Computed values

crystal, symmetry, system, functional, remark, result
Ba3MnSn2O9, P-3m1, "Pb substituting for Sn, 1 in 4", GGA-PBEsol, -, lattice constant a 5.740 Å; lattice constant c 7.037 Å; mean distance from the doped site to its 6 nearest neighbours 2.139 Å; change in volume per atom 1.783 %
Al3InP2As2, P3m1, "neutral missing As atom (next to 4 Al), supercell size: 32 atoms", B3PW91, doubtful, computed widest gap near the Fermi level 0.615 eV; net spin moment of the cell 0.500 μB; largest spin moment on one atom 0.044 μB
intermetallic Rh2CuAl (110), Fm-3m, thickness t = 10.4 Å, r²SCAN+D3(BJ), doubtful, density of states within about 0.2 eV of the Fermi level 0.828 states/eV per atom
Ru3CuAl2, P-3m1, "(10-10) surface, 7.3 Å film", rev-vdW-DF2, -, work function 4.92 eV